Computed values

Task: estimate the r2SCAN+rVV10 result for a full inhibitor layer of butanoic acid (bound by nPrCOOH + OH* → C4H7O2* + H2O) on methylated amorphous SiO2 (a model of SiOCH), with 2.8 Si-CH3 and 1.4 OH per nm² (1.45 nm² cell, 0.7 molecules per nm²) (remark: another form might fill its gaps; one patch of a glass that a learned potential made; the slab may have a lower form).
Answer: van der Waals surface coverage 0.20, diameter of the largest gap in the layer 10.1 Å and average adsorbate height above the surface (to the top atom of each molecule) 2.2 Å

Q: What does DFT-r2SCAN give for C on Si's site at the Lomer edge dislocation in silicon (Si) [Fd-3m] (Burgers vector 1/2⟨110⟩, line along ⟨110⟩, glide plane (001), core structure: 5/7 ring, one defect per 15.4 Å of line) (remark: the crystal between the cell's cores is strongly sheared)?
A: The C nearest-neighbour distance at the dislocation core (q = 0) is 1.92 Å, the Löwdin atomic charge of C at the dislocation core (defect charge state 0) is -0.85 e, the distance of the lowest-energy site from the dislocation core centre, charge state 0 is 4.0 Å and the excess Voronoi volume of its most stable site in the clean dislocation core, for charge state 0 is -10.9 %.

Task: estimate the RPBE at r2SCAN's lattice result for C substituting for O (CO) in ordered Hf0.5Zr0.5O2 [Pc] (polar orthorhombic phase, Hf and Zr in alternate (001) planes, charge +2, at a 4-fold site of O, C1 symmetry, local vibrational mode: the 2nd highest of 2, an asymmetric O-C-Zr stretch) (remark: its lab check passed, but had no case like this).
Answer: ω_harm 832 cm-1

Task: estimate the HSE06-D3(BJ)//r2SCAN+rVV10 result for W(CO)6 adsorbed on amorphous Si3N4 with 4.3 NH2 and 4.3 NH per 100 Å² of surface (in-plane cell area 1.16 nm²) (remark: not checked against measurements; one patch of a glass that a learned potential made; the slab has a lower form).
Answer: energy change on adsorption of the intact molecule (negative if bound) -0.72 eV

Q: What does r2SCAN+rVV10 on rev-vdW-DF2 geometries give for an ordered monolayer of the carboxylic acid C13H26O2 (R-COOH → RCOO* + ½ H2, R = dodecyl) on adsorbate-free Mo(110) surface (coverage 4.77 molecules nm⁻², 1 per surface cell) (remark: not checked against measurements; a carboxylate has bent over, and binds through its carbon too)?
A: The reaction energy per molecule relative to the uncoated surface and gas-phase molecules (negative = favorable) is -3.42 eV.

Q: What does DFT-r2SCAN give for an O atom (neighbours Ga at 1.87 Å (which has 5 O), Ga at 1.95 Å (5 O), In at 2.11 Å (3 O); 3.83 Å from the defect) at an O vacancy holding one H (charge 0; as H on metal; the missing O was bonded to 1 In and 3 Ga; nearest metals Ga at 2.1 Å, In at 2.1 Å, Ga at 2.3 Å, Ga at 2.4 Å and Ga at 3.3 Å) in indium gallium oxide (amorphous, 1 In per 2 Ga) (remark: not checked against measurements; a learned potential made the glass; this form is never the stable one in HSE06)?
A: The A_iso(¹⁷O) is -41.3 MHz, the ¹⁷O hyperfine tensor eigenvalue closest to zero is -31.1 MHz, the ¹⁷O hyperfine coupling Ayy (intermediate-magnitude principal value) is -31.3 MHz and the ¹⁷O hyperfine principal value (largest in magnitude) is -61.3 MHz.

Task: estimate the DFT-r2SCAN result for an O vacancy with added F near the interface of SiO2 on Si0.75Ge0.25(001) strained to Si (1.8 Å into the amorphous SiO2 from interface 1) (remark: one site in one model; its depth differs with its charge; the same calculation in HSE06 missed its lab check).
Answer: (+1/0) charge transition level above the VBM of Si0.75Ge0.25 0.27 eV

Task: estimate the scalar-relativistic r2SCAN result for the Cl–Cu pair (neutral atoms, isolated) (lowest electronic state obtained, classical binary collision, repulsive part of the potential only, chlorine on copper at rest, incident energy in the lab frame) (remark: not checked against measurements).
Answer: nuclear stopping cross section at 156 eV 213 eV Å², nuclear stopping cross section at 467 eV 386 eV Å², nuclear stopping cross section at 1558 eV 689 eV Å² and nuclear stopping cross section at 4674 eV 986 eV Å²

Q: What does HSE06 ΔSCF on r2SCAN+rVV10 geometries give for an S atom (in C2H5S; bonded to C, and to 2 Zr of the surface) of the adsorbed product of the step OH* + EtSH → SEt* + H2O on hydroxylated monoclinic ZrO2 (-111) facet with 4.5 μ-OH groups per nm² (surface coverage 0.75 nm⁻²) (remark: its lab check passed, but had no case like this; the product may have lower forms)?
A: The S 2p3/2 core-electron binding energy (CEBE) from the adsorbate-free substrate's vacuum level on a scale anchored to one measured line is 166.07 eV.

Q: What does DFT-r2SCAN give for an In atom (bonded to 5 O; 2.68 Å from the defect) at interstitial H (charge -1; as a hydroxyl; nearest metals Zn at 2.6 Å, In at 2.7 Å, Ga at 2.7 Å, Zn at 2.8 Å and Ga at 2.9 Å) in low-density amorphous InGaZnO4 (4.75 g/cm³) (remark: such values missed their lab check, which had only other elements; a learned potential made the glass; metals trap two of the electrons, and in HSE06 such forms are almost never as stable as charge +1; includes a lasting rearrangement of the glass)?
A: The QCC C_Q for In-115 is 127 MHz and the quadrupole asymmetry parameter η is 0.78.

Q: What does B2GP-PLYP-D3(BJ)//ωB97X-D3(BJ) give for the gas-phase dissociative ionization e⁻ + B(vinyl)3 → B(vinyl)2 + C2H3⁺ + 2 e⁻ (remark: not checked against measurements; spin-contaminated)?
A: The reaction threshold energy from thermochemistry at 0 K is 13.23 eV.

Q: What does DFT-r2SCAN give for an interstitial O2 in amorphous InGaZnO_x (In:Ga:Zn = 1:2:1) (charge -2, as a peroxide ion, with O bonded to Ga at 1.97 Å, Ga at 2.03 Å, and O bonded to Ga at 1.90 Å, Zn at 2.14 Å) (remark: a learned potential made the glass)?
A: The length of the O-O bond is 1.471 Å, the largest harmonic vibrational wavenumber with only the defect atoms free to move is 883 cm-1 and the average partial charge of that oxygen from Bader analysis is -0.71 e.